## FeB-type YPt in Pnma, #62
PET-OMat-S (machine-learned potential) results
cell volume per atom: 22.3 Å³/atom

## ordered Hf0.5Zr0.5SiS in P4mm, #99
PET-OMAD-S (machine-learned potential) results
cell volume per atom: 16.4 Å³/atom